[DFT (PBE)] Fe2TlP (iron thallium phosphide) [Pnma]: ΔEf = 0.10 eV/atom